DFT results

We ran r2SCAN on the (101)[010] symmetric tilt boundary of a θ-CuAl$_2$ bicrystal with oxygen in interstitial boundary sites (1.08 at/nm² of solute) (remark: not checked against measurements; a lower structure of the clean boundary exists) and found that its energy of segregation from the same kind of site in bulk CuAl$_2$ to the most stable site (negative if bound) is -0.54 eV.